Calculated properties

a substrate-free HfO₂ film with a thickness of 8 cation layers, cut parallel to the (101) plane of the polar Pca21 crystal (polar axis c, with 3 × (O replaced by NH) on each face per 36 Å² cell) was studied in HSE06 on r2SCAN+rVV10 geometries (remark: not checked against measurements; it may have no barrier to the lower form; sensitive to the arrangement of H; only metastable; the k-mesh can miss a band edge), where its ionization energy I at the face with positive polarization charge equals 4.16 eV, its ionization energy of the negative polar surface equals 6.13 eV, its χ (P⁺ surface) equals 0.91 eV, its EA of the negatively polarized surface equals 2.87 eV and its theoretical VBM–CBM gap (counting any surface states) equals 3.26 eV.
Within a mean-field microkinetic model on rev-vdW-DF2 (worse than guessing on published processes), thermal ALD of Ru on Ru(0001) from Ru(C2H5)Cp(CO)2, then N2O (doses: 10 Pa for 2 s then 100 Pa for 10 s, with 5 s purges) (remark: this model missed its lab check; the model has no sink for the precursor's carbon, so any that stays limits growth; no growth of Ru, with solid C favoured; that may be false, as this functional puts deposition too far uphill) is found to have a net Ru loading per cycle at T = 100 °C of 0.00 atoms/nm² and a net Ru loading per cycle at T = 200 °C of 0.00 atoms/nm².
4H-SiC:P (P63mc, [P] = 1.3×10²¹ cm⁻³, 2.78% of C sites) (periodic array of neutral dopants, site beside 4 Si (hexagonal), at the undoped r2SCAN lattice, site symmetry 3m, no spin-orbit coupling) was studied in TASK on r2SCAN geometries (remark: the same calculation in HSE06 missed its lab check; another form is close in energy, and other methods may prefer it), where its theoretical band-gap change ΔE_g for jellium electron doping of the pure host to the same carrier concentration equals -0.035 eV, its conductivity effective mass of the undoped host with an equal electron concentration in jellium equals 0.427 m₀ and its bare free-carrier plasmon energy of the impurity-free host with the same number of added electrons in jellium equals 2.08 eV.
solid HfBr4 (molecular crystal, space group Pa-3, 8 formula units per primitive cell, hypothetical packing copied from the Ti analogue) was studied in r2SCAN-D4//rev-vdW-DF2 (remark: the same calculation in rev-vdW-DF2 missed its lab check on differences between like compounds; melting and decomposition are ignored; the real compound may be bridged, and far less volatile), where its log10(p_vap/Pa) at -50 °C equals 2.8, its log10(p_vap/Pa) at 0 °C equals 4.8, its log10(p_vap/Pa) at 25 °C equals 5.5, its log10(p_vap/Pa) at 50 °C equals 6.1 and its sublimation temperature T_sub at a vapour pressure of 1 mmHg equals 210 K.
A Cl atom (bonded to 3 Mo of the surface) of the adsorbed product of the step HfCl4 → HfCl3* + Cl* on Mo(110)-(2×1) with 0.5 ML of O in threefold hollow sites (coverage 0.89 per nm²) was studied in r2SCAN+rVV10 (remark: the product may have lower forms), where its d_min(Cl_ads–Mo_surf) equals 2.48 Å, its maximum bond length r_max(Cl–Mo_surf) equals 2.62 Å and its height z (z = 0 at the top heavy atom of the adsorbate-free surface) equals 0.8 Å.
the gas-phase protolysis Cu(acac)2 + N2H4 → Cu(NH2NH)(acac) + Hacac (Hacac: acetylacetone (enol), acac: acetylacetonate) was studied in ωB97X-D3(BJ), where its d(Cu-O) for the reacting bond of reactant 1 equals 1.92 Å, its Mayer bond index for the Cu-O bond that reacts in the first reactant equals 1.16, its Cu Hirshfeld charge (first reactant) equals 0.65 e, its r(H-N) for the reacting bond of reactant 2 equals 1.02 Å and its H-N Mayer BO (reacting bond, reactant 2) equals 0.99.
Within transition-state theory on rev-vdW-DF2//r2SCAN+rVV10, the reaction O-H* + MoO2Br2 → O-MoO2Br* + HBr at a full inhibitor layer of acetic acid (bound by AcOH + OH* → C2H3O2* + H2O; 3.4 per nm²), less one molecule per cell, on amorphous SiO₂ surface with an OH density of 4.1 nm⁻² (1.45 nm² cell, gas at 10 Pa) (remark: not checked against measurements; one patch of a glass that a learned potential made; the slab has a lower form; with estimated vibrations) is found to have a log10 of the net turnover frequency in s⁻¹ at 250 °C, neglecting competing reactions of -2.4, a log10 of the net turnover frequency in s⁻¹ at 400 °C, neglecting competing reactions of -2.1 and a log10 of the net turnover frequency in s⁻¹ at 550 °C, neglecting competing reactions of -1.8.
the reaction Al(CH3)Cl* → AlCl* + CH3* on Al/Ir-terminated IrAl(110) was studied in RPBE//rev-vdW-DF2 (remark: no saddle was found on the path), where its E_max(proposed path) − E(adsorbed reactant) equals 0.47 eV.
the reaction TiCpCl3* + AlI2* → TiCpCl2* + AlClI2* on Al-terminated γ-TiAl(110) was studied in rev-vdW-DF2 (remark: this method puts whole depositions too far uphill), where its reaction energy relative to isolated adsorbed species, without coadsorbate interactions equals -0.95 eV.
A Cl atom (bonded to Zn, and to Zn of the surface) of intact adsorbed ZnCl2 on pristine surface of amorphous InGaZnO₄ (coverage 0.86 per nm²) was studied in r2SCAN+rVV10 (remark: one small patch, and a learned potential made the glass), where its length of the Cl–Zn bond equals 2.24 Å, its adsorbate–surface Cl–Zn bond length equals 2.33 Å and its height z (z = 0 at the top heavy atom of the adsorbate-free surface) equals 0.7 Å.
Within HSE06 on r2SCAN+rVV10 geometries, polar orthorhombic (Pca21) Hf0.5Zr0.5O2 with Gd on 6.25% of the cation sites and compensating vacancies on 1.56% of the O sites ((111) film at +3% biaxial strain, one quasi-random Hf15Zr15Gd2O63 cell, uniform polarization reversal with oxygen crossing the cation planes, through Pbcm) (remark: not checked against measurements) is found to have a polarisation switching barrier of 192.9 meV per formula unit.
NbOsTe4 in Pmn21 (r2SCAN structure, axes a < b < c) was studied in r2SCAN + SOC + Boltzmann transport with a constant mean free path (remark: the same calculation in r2SCAN missed its lab check; without dispersion, so weakly bound layers or chains may lie too far apart; so anisotropic that a polycrystal's value can lie far from the mean), where its 295 K ordinary Hall coeff. (low field, B along a, − for electrons, + for holes) equals 7.57 ×10⁻¹⁰ m³/C, its low-field ordinary Hall constant at 295 K for a field applied along the b direction (positive if hole-like) equals 10.8 ×10⁻¹⁰ m³/C, its low-field ordinary R_H (295 K, H ∥ c) equals 12.6 ×10⁻¹⁰ m³/C and its 295 K ordinary Hall coeff. (low field, avg. over directions, − for electrons, + for holes) equals 10.3 ×10⁻¹⁰ m³/C.